Np2TcIr3P4 (space group P-4m2) | r²SCAN | V_zz(Tc): -0.74 ×10²¹ V/m² | electric field gradient asymmetry η at the technetium nucleus: 0.50 | Tc quadrupolar coupling constant C_Q (absolute value): 2.30 MHz | max. NQR freq. (Tc): 0.375 MHz